First-principles data

formula & system & functional & remark & stable charge with the Fermi level at the VBM of 4H-SiC [e] & stable charge with the Fermi level at the CBM of 4H-SiC [e] \\
\hline
interstitial H near the interface of SiO$_{2}$ on the polar faces of 4H-SiC & 0.3 Å into the amorphous SiO2 from interface 2, the C face, (000-1), of 4H-SiC against SiO2, bonded to 1 C + 1 Si at charge +1, bonded to 1 Si at charge -1 & HISS & one site in one model; shallow levels aren't counted; its depth differs with its charge & 1 & -1 \\